Computed values

crystal	symmetry	functional	result
sodium tetrathioantimonate	#215	DFT (PBEsol)	me* 0.40 m₀
Ga7Pd	#225	HSE06 hybrid DFT	density of states N(E) averaged over approximately EF ± 0.2 eV 0.343 states/eV per atom
ZnMg2Cd2Se5	#160	DFT-LDA	calculated VBM–CBM gap 1.1 eV
SnNi2La	#166	DFT (PBEsol)	product of resistivity and electron mean free path in the ab plane 9.483 10⁻¹⁶ Ω m²; ρ × λ parallel to the c axis 16.52 10⁻¹⁶ Ω m²; VRH Poisson's ratio 0.323; longitudinal sound velocity vl (polycrystalline) 4.084 km s⁻¹; polycrystalline transverse sound velocity 2.090 km s⁻¹; elastic-constant Debye temperature TD 258.8 K